Calculated properties

According to HSE06 (partly with r2SCAN force constants) + T-matrix and Boltzmann transport, a boron dopant on a carbon site in 3C-SiC [F-43m] (defects of charge -1, ignoring scattering from mobile carriers) (remark: the same calculation in r2SCAN missed its lab check on dopants that give free carriers; the defect's scattering is probably a little low; the change in the bonds probably reaches beyond the atoms calculated) has a lattice thermal conductivity κ_L (300 K, 1e17 defects/cm³) of 541 W/m-K, a 300 K lattice thermal conductivity at a defect density of 1E18 cm-3 of 540 W/m-K, a lattice thermal conductivity at 300 K for a defect concentration of 1 × 10¹⁹ cm⁻³ of 534 W/m-K, a lattice thermal conductivity κ_L (300 K, 1e20 defects/cm³) of 482 W/m-K and a lattice thermal conductivity κ_L (300 K, 1e21 defects/cm³) of 319 W/m-K.